DFT results

compound & system & method & remark & energy with respect to 0.5 SrTiO$_{3}$ + 0.5 SrHfO$_{3}$ in their perovskite phases [meV per formula unit] \\
\hline
a (001) superlattice of perovskite SrTiO3 and SrHfO3 & 2 and 2 cation planes in turn, stress-free & DFT (LDA) & not checked against measurements & 61.1 \\